We ran scalar-relativistic ωB97M-V on an isolated pair of neutral Fe and Cd atoms (lowest electronic state found, relative to the separate atoms) (remark: not checked against measurements) and found that its interaction energy (0.7 Å apart) is 587.2 eV, its interaction energy (0.8 Å apart) is 350.2 eV, its interaction energy (0.9 Å apart) is 220.6 eV, its interaction energy (1 Å apart) is 143.7 eV, its interaction energy (1.1 Å apart) is 94.51 eV and its interaction energy (1.2 Å apart) is 62.95 eV.

We ran scalar-relativistic CCSD(T) on the isolated neutral F–Ru diatomic system (lowest-energy electronic solution found, vs. two non-interacting atoms) (remark: not checked against measurements; less sure, as one determinant describes the pair poorly) and found that its interaction energy (1.6 Å apart) is -2.615 eV.

When the isolated neutral Tc–Pb diatomic system (lowest-energy electronic solution found, vs. two non-interacting atoms) is calculated with scalar-relativistic PBE0 (remark: not checked against measurements), the interaction energy (0.9 Å apart) is 464.8 eV and the interaction energy (1 Å apart) is 293.9 eV.

We ran scalar-relativistic r2SCAN on a system of two uncharged Sb atoms in free space (lowest-energy electronic solution found, vs. two non-interacting atoms) (remark: not checked against measurements) and found that its interaction energy (0.35 Å apart) is 9517.2 eV, its interaction energy (0.4 Å apart) is 6652.7 eV, its interaction energy (0.45 Å apart) is 4834.6 eV, its interaction energy (0.5 Å apart) is 3588.1 eV, its interaction energy (0.6 Å apart) is 2034.1 eV and its interaction energy (0.7 Å apart) is 1191.8 eV.